Computed values

Formula, Symmetry, Theory, Remark, Result
SrAuCuGe2, I-4m2, LAK, -, calculated bandgap energy 0.00 eV
CuIn2Ni2, "P3m1, trigonal", LDA, doubtful: it includes the strain energy of another functional's geometry, formation enthalpy -0.09 eV atom⁻¹
CuPdSc2, "Fm-3m, cubic", HISS, -, calculated bandgap energy 0.00 eV
AlCr2LuO6, "R3, rhombohedral", r2SCAN, -, total magnetic moment per atom 0.60 μB/atom